Computed values

* CuPtSrZn (R3m), Hg dopant on a Zn site (HgZn), 1 out of 8: HSE06 substitutional energy 0.49 eV